First-principles data

| Crystal | Space group | Case | Functional | Remark | Work function [eV] |
|---|---|---|---|---|---|
| LaTi2Ga4 | I4/mmm | (100) surface plane, 6.8 Å thin film | r²SCAN+SOC | - | 4.32 |
| SiTe | R-3m | nanosheet, layer count 3 | rVV10 | doubtful | 4.05 |